First-principles data

Si3PON5 (Pc)
functional: r2SCAN meta-GGA
density ρ: 2.90 g/cm³
energy above the convex hull of competing phases: 9 meV/atom
cohesive energy (E$_{coh}$): 5.72 eV per atom

CdAl2S4 (Cmcm)
functional: r2SCAN meta-GGA
density ρ: 2.97 g/cm³
energy above the convex hull of competing phases: 39 meV/atom
cohesive energy (E$_{coh}$): 3.99 eV per atom
experimental value: CdAl2S4 (thiogallate, I-4): density 3.06 g/cm³

monoclinic Cs$_2$HgGe$_2$ (C2/m)
functional: r²SCAN+rVV10
density ρ: 4.92 g/cm³
energy above the convex hull of competing phases: 204 meV/atom
cohesive energy (E$_{coh}$): 2.18 eV per atom

orthorhombic BaNi$_3$P$_8$ (Cmcm)
functional: r2SCAN meta-GGA
density ρ: 4.34 g/cm³
energy above the convex hull of competing phases: 95 meV/atom
cohesive energy (E$_{coh}$): 4.08 eV per atom
density of states at the Fermi energy: 0.27 per eV per atom

orthorhombic LuSc$_2$TcC$_4$ (Immm)
functional: r2SCAN meta-GGA
density ρ: 7.06 g/cm³
cohesive energy (E$_{coh}$): 6.65 eV per atom
density of states at the Fermi energy: 0.229 per eV per atom

tetragonal Ta$_2$W$_3$Si$_{10}$ (I4/mmm)
functional: r2SCAN meta-GGA
density ρ: 9.57 g/cm³
energy above the convex hull of competing phases: 31 meV/atom
cohesive energy (E$_{coh}$): 6.11 eV per atom
density of states at the Fermi energy: 0.17 per eV per atom

R-phase bismuth iron oxide
functional: r²SCAN+U
density ρ: 8.30 g/cm³
energy above the convex hull of competing phases: 4 meV/atom
experimental value: density 8.331 g/cm³ (perovskite, from unit-cell volume)

In3GeO6 (R-3)
functional: r2SCAN meta-GGA
density ρ: 6.77 g/cm³
energy above the convex hull of competing phases: 132 meV/atom
cohesive energy (E$_{coh}$): 4.48 eV per atom
density of states at the Fermi energy: 0.09 per eV per atom

orthorhombic vanadium(II) oxide (Pmmn)
functional: r²SCAN+U
density ρ: 5.55 g/cm³
energy above the convex hull of competing phases: -2 meV/atom
experimental value: VO (rock-salt, Fm-3m): density 5.758 g/cm³ (287 K)

Sc2NiCu (Fm-3m)
functional: r²SCAN+rVV10
density ρ: 5.48 g/cm³
energy above the convex hull of competing phases: 5 meV/atom
cohesive energy (E$_{coh}$): 4.73 eV per atom
density of states at the Fermi energy: 0.68 per eV per atom

orthorhombic GeRuO$_4$ (Cmmm)
functional: r2SCAN meta-GGA
density ρ: 6.57 g/cm³
energy above the convex hull of competing phases: 61 meV/atom
cohesive energy (E$_{coh}$): 5.03 eV per atom

ZrSi (I41/amd)
functional: r2SCAN meta-GGA
density ρ: 5.62 g/cm³
energy above the convex hull of competing phases: 10 meV/atom
cohesive energy (E$_{coh}$): 6.15 eV per atom
density of states at the Fermi energy: 0.27 per eV per atom
experimental value: ZrSi (FeB type, Pnma): density 5.66 g/cm³

orthorhombic ErReO$_5$ (C222$_1$)
functional: PBE0
density ρ: 6.61 g/cm³
energy above the convex hull of competing phases: 37 meV/atom

LaBO3 (Pnma)
functional: r2SCAN meta-GGA
density ρ: 5.30 g/cm³
energy above the convex hull of competing phases: -69 meV/atom
cohesive energy (E$_{coh}$): 7.07 eV per atom
experimental value: LaBO3 (high-temperature monoclinic, P21/m): density 5.06 g/cm³ (directly measured density)

tetragonal MnCo$_2$Al$_3$ (P4/mmm)
functional: r2SCAN meta-GGA
density ρ: 5.84 g/cm³
energy above the convex hull of competing phases: 15 meV/atom
cohesive energy (E$_{coh}$): 4.36 eV per atom
density of states at the Fermi energy: 0.30 per eV per atom

Ca2Au5Zn5 (Pmmm)
functional: r2SCAN meta-GGA
density ρ: 10.31 g/cm³
energy above the convex hull of competing phases: 17 meV/atom
cohesive energy (E$_{coh}$): 2.86 eV per atom
density of states at the Fermi energy: 0.39 per eV per atom